Within HISS, Ni2CuAl (space group P4/mmm) is found to have an elastic Debye temperature of 467.7 K.
NbNiSi (space group P4/nmm, No. 129) was studied in r²SCAN, where its energy of formation equals -0.73 eV/atom.
Ta6Sn2As (space group P-62m) was studied in PBEsol, where its bulk modulus equals 185 GPa.
Ni3Ag (space group Pmm2) was studied in HSE06, where its net moment equals 0.61 μB/atom.
Within PBEsol, ordered Sc₀.₅In₀.₅N (space group R3̄m, No. 166) (remark: without LO-TO splitting) is found to have a top optical phonon of 580 cm-1.
Within PET-OMat-S (machine-learned potential), Sc₄PSeS₂ (space group Cmmm, No. 65) is found to have an energy relative to the P2/m order of -10.19 meV/atom.
Within LDA, TaNbW2 (space group Pmmm) (+3% biaxial strain in the (001) plane) is found to have a density of states within about 0.2 eV of the Fermi level of 0.693 states/eV per atom and a mean Fermi velocity of 6.587 10⁵ m/s.
Within BEEF-vdW, PdNi₂InSb (space group P3m1, No. 156) (ε_biax = +3% in the (0001) plane, all other strains zero) is found to have a calculated band gap of 0.00 eV.
Within rSCAN, PdTe₅ (space group C2/m, No. 12) (-2% equibiaxial strain in (001)) is found to have a density of states within about 0.2 eV of the Fermi level of 0.178 states/eV per atom.
delafossite AgAlO2 (space group R-3m) was studied in r²SCAN, where its onset of strong absorption (10 per μm) equals 3.388 eV, its reflectance at 589 nm equals 17.66 %, its refractive index at 589 nm equals 2.450, its extinction coefficient at 589 nm equals 0.000, its refractive index at 193 nm equals 0.923 and its extinction coefficient at 193 nm equals 1.136.
Zn₆SSe₄Te (space group P3m1, No. 156) was studied in PBEsol+D3 (remark: doubtful: it includes the strain energy of another functional's geometry), where its energy of formation equals -0.61 eV/atom.
Within r²SCANh, ordered ScAuTe₁.₇₅Se₀.₂₅ (space group R3m, No. 160) (remark: doubtful) is found to have a calculated smallest direct gap of 0.864 eV.